Task: estimate the DFT-PBEsol result for a MgAg₂GeSe₄(100) slab (I4̄, #82) (d_slab = 11.9 Å).
Answer: ionization energy 6.0 eV

Q: What does mBEEF give for the (100) surface of In2GaAsSb2 (I-4m2) (6.6 Å film)?
A: The ionization energy is 4.9 eV.

Q: What does DFT-PBEsol give for a CaLa₂ZrO₆(101̄0) slab (R3̄, #148) (d_slab = 6.9 Å)?
A: The ionization energy is 5.0 eV.

Task: estimate the HSEsol result for a two-dimensional crystal of SnGeBi₄Te₈ (P2/m, #10) (number of layers: 1).
Answer: ionization energy 5.2 eV

Task: estimate the r2SCAN+SOC result for a two-dimensional crystal of SnAs (tin monoarsenide).
Answer: ionization energy 5.5 eV

Task: estimate the r2SCAN+D3(BJ) result for a two-dimensional crystal of ScSiSe₃ (R3̄, #148) (4-layer-thick film).
Answer: ionization energy 6.4 eV

Q: What does DFT-PBEsol give for a CuHg₂InSe₄(010) slab (Cm, #8) (d_slab = 4.2 Å)?
A: The ionization energy is 5.2 eV.

Q: What does optB86b-vdW give for the (010) surface of GaAl2P2Sb (Cm) (8.0 Å film)?
A: The ionization energy is 5.5 eV.

Task: estimate the DFT-r2SCAN result for the (010) surface of Sc2Se3 (Fddd) (5.4 Å film).
Answer: ionization energy 5.8 eV

Q: What does DFT-HSE06 give for the (10-10) surface of InGa3Al2N6 (P31m) (14.5 Å film)?
A: The ionization energy is 6.7 eV.

Q: What does N12-SX give for the (10-10) surface of In5AlAs6 (P31m) (6.4 Å film)?
A: The ionization energy is 5.4 eV.

Q: What does r2SCAN+rVV10 give for a two-dimensional crystal of GeO (germanous oxide) (Pmn2₁, #31) (2-layer-thick film)?
A: The ionization energy is 5.5 eV.

Task: estimate the HISS result for the (101) surface of Ag2CdI4 (I-42m) (11.3 Å film).
Answer: ionization energy 7.1 eV

Q: What does HSE12s give for an Ag₂ZrCl₆(0001) slab (R3̄, #148) (d_slab = 17.5 Å)?
A: The ionization energy is 8.3 eV.

Task: estimate the DFT-r2SCAN result for a trirutile Ta₂VO₆(100) slab (d_slab = 9.5 Å) (remark: not the ground state).
Answer: ionization energy 5.2 eV

Q: What does HISS give for a (110)-oriented slab of Rb₂TeO₂F₄ (film thickness ca. 10 Å, Miller–Bravais indices {10-10} in the underlying hexagonal lattice)?
A: The ionization energy is 7.9 eV.

Task: estimate the HLE17 result for a two-dimensional crystal of TiS₂I₂ (P1̄, #2) (number of layers: 1).
Answer: ionization energy 7.3 eV

Task: estimate the DFT-PBEsol result for a two-dimensional crystal of WSSe (Pmma, #51) (number of layers: 1).
Answer: ionization energy 5.4 eV

Task: estimate the DFT-PBEsol result for a (110)-oriented surface of Sr₂Nb₂O₇ (strontium pyroniobate) (C2/m, #12) (d_slab = 16.9 Å).
Answer: ionization energy 6.2 eV

Task: estimate the DFT (LDA) result for the (110) surface of YScIn2N4 (P4mm) (7.0 Å film).
Answer: ionization energy 4.3 eV

Task: estimate the DFT-r2SCAN result for a Li₂TeS₃(001) slab (P2₁/c, #14) (d_slab = 7.7 Å).
Answer: ionization energy 5.8 eV

Task: estimate the DFT-PBEsol result for the (10-11) surface of KBS2 (R-3c) (10.7 Å film).
Answer: ionization energy 5.2 eV

Task: estimate the DFT-r2SCAN result for a (010)-oriented surface of K₂W₂O₇ (dipotassium ditungstate) (P2₁/c, #14) (d_slab = 6.9 Å).
Answer: ionization energy 5.8 eV

Q: What does r2SCAN+D4 give for a Sr₂CdTeO₆(010) slab (C2/m, #12) (d_slab = 5.7 Å)?
A: The ionization energy is 6.0 eV.

Task: estimate the DFT-HSE06 result for a ScAuSnS₂Se(010) slab (Cmcm, #63) (d_slab = 7.0 Å).
Answer: ionization energy 5.9 eV

Q: What does HSE06+D3(BJ) give for a sheet of SnZnTe2 (P63mc) (2 layers) (remark: doubtful)?
A: The ionization energy is 6.1 eV.

Q: What does DFT-r2SCAN give for an In₂GaP₂As(010) slab (Cm, #8) (d_slab = 4.1 Å)?
A: The ionization energy is 5.5 eV.

Task: estimate the DFT-HSE06 result for a KZnP(112̄0) slab (P6̄m2, #187) (d_slab = 12.1 Å).
Answer: ionization energy 3.9 eV

Task: estimate the WC result for a KNa₄I₅(100) slab (Immm, #71) (d_slab = 9.2 Å).
Answer: ionization energy 5.6 eV

Task: estimate the DFT-PBEsol result for a CdHgZnTe₃(112̄0) slab (P3m1, #156) (d_slab = 9.0 Å).
Answer: ionization energy 5.1 eV

Task: estimate the HISS result for a sheet of Bi2Se2Te (R3m) (1 layer) (remark: doubtful).
Answer: ionization energy 6.0 eV

Q: What does DFT-PBEsol give for the (010) surface of Mg2Cd3STe4 (Cm) (4.5 Å film)?
A: The ionization energy is 5.7 eV.